First-principles data

r2SCAN run on B3 AlP, (110) surface, 9.7 Å thin film finished: electron affinity = 4.58 eV
PBE+D3(BJ) run on InGaSeTe in #160, ultrathin sheet, layer number N = 1 finished: mean distance to the nearest neighbour = 2.635 Å, height between the outermost atoms = 5.242 Å, lattice constant a = 4.030 Å